Computed values

compound & case & functional & shortest Al-Al bond length at the adsorbate/surface interface [Å] & shortest N-Al distance (adsorbate N, surface Al) [Å] & shortest C-Al distance (adsorbate C, surface Al) [Å] & r(Al–N) within the adsorbate [Å] & longest C–N bond in the adsorbed species [Å] & r(Al–C) within the adsorbate [Å] \\
\hline
Al(Me-amd)I adsorbed on Al-terminated Ni2Al3(10-11) & Me-amd: N,N'-dimethylacetamidinate & rev-vdW-DF2 & 2.52 & 2.00 & 2.05 & 1.95 & 1.55 & 2.50 \\